At the DFT-r2SCAN level, Sr₁₁O₁₀S in R3̄m shows a shear modulus of 56 GPa and a Young's modulus of 139 GPa.
At the r2SCAN+rVV10 level, the (110) face of Mg₈MoCd₇AlSn₁₅As₃₂ in P4̄ shows a surface energy of 0.72 J/m².
At the r2SCAN+rVV10 level, the (101) face of CuHgZnAlTe₄ in I4̄ (remark: may be polar) shows a surface energy of 0.56 J/m².
At the DFT-r2SCAN level, NaCa₂LaFe₂O₆(TeO₃) in P2₁ shows a formation energy of -2.33 eV per atom.